r2SCAN meta-GGA gives tetragonal Zr₂Pr₂O₅S₂ (I4/mmm, tetragonal) (remark: doubtful: the cell isn't fully relaxed) an average volume per atom of 17.6 Å³/atom. DFT (PBEsol) predicts that orthorhombic ordered In₀.₂₅Ga₀.₇₅As₀.₂₅Sb₀.₇₅ (Amm2, orthorhombic) (remark: doubtful: two programs disagree under PBEsol) has an average volume per atom of 28.5 Å³/atom. PET-MAD-S 1.6 (machine-learned potential) predicts that GaAl4N2P3 (R3m) (-0.8% biaxial strain in the (10-10) plane) has an average volume per atom of 16.1 Å³/atom. DFT (PBEsol) predicts that orthorhombic Sn₂IrCa (Cmcm, orthorhombic) has an average volume per atom of 21.8 Å³/atom. HSE06 hybrid DFT predicts that tetragonal Al₄Pd₅Y (P4/mmm, tetragonal) (+1.5% uniaxial strain along [100]) has an average volume per atom of 15.5 Å³/atom. r2SCAN meta-GGA predicts that orthorhombic Al₂In₂NAs₃ (Pmm2, orthorhombic) (-1% uniaxial strain along [001]) has an average volume per atom of 21.6 Å³/atom. DFT (PBEsol) predicts that tetragonal RhIrMn₄Si₂ (P-4m2, tetragonal) has an average volume per atom of 11.9 Å³/atom. HISS gives CaRh3Ge2 (P6/mmm) (-2% uniaxial strain along [0001]) an average volume per atom of 16.8 Å³/atom. HSE06 hybrid DFT predicts that tetragonal Y₄La₄Ba (I4/mmm, tetragonal) has an average volume per atom of 37.9 Å³/atom. r2SCAN meta-GGA gives rhombohedral TiMn₂ZnO₆ (R3, rhombohedral) an average volume per atom of 10.2 Å³/atom. r2SCAN meta-GGA predicts that tetragonal Cd₃Ni₄Fe (P4/mmm, tetragonal) has an average volume per atom of 14.0 Å³/atom. rVV10 gives monoclinic MoSeTe (C2/m, monoclinic) an average volume per atom of 24.2 Å³/atom. DFT (PBEsol) predicts that cubic InNiLi₂ (F-43m, cubic) has an average volume per atom of 14.3 Å³/atom. r2SCAN meta-GGA gives Cd2Zn3Se5 (I-4m2) (+2.4% biaxial strain in the (001) plane) an average volume per atom of 25.5 Å³/atom. rev-vdW-DF2 gives rhombohedral ZrLaN₂ (R-3m, rhombohedral) (+2.25% biaxial strain in the (0001) plane) an average volume per atom of 14.9 Å³/atom. DFT (PBEsol) predicts that Ni3Au2CuSn2 (Pm) has an average volume per atom of 14.7 Å³/atom.